Computed values

the (11$\bar{2}$0) hexagonal Sc$_{2}$AsTe surface (space group P6$_{3}$/mmc) (film 9.8 angstroms in thickness) was studied in HSE12 (remark: doubtful: it includes the strain energy of another functional's geometry), where its surface energy equals 1.1 J/m².
Within DFT-HSE06, the (100) tetragonal HfAg$_{3}$ surface (space group P4/nmm) (film 8.0 angstroms in thickness) (remark: doubtful: it includes the strain energy of another functional's geometry) is found to have a surface energy of 1.3 J/m².